First-principles data

Formula	Space group	System	Theory	min. optical phonon freq. at Γ (imag. as negative) [cm⁻¹]
Cd5HgZn2Te8	P3m1	-	Stillinger-Weber (force field)	17.38
silicon-III	-	P = 8 GPa	WC	122.2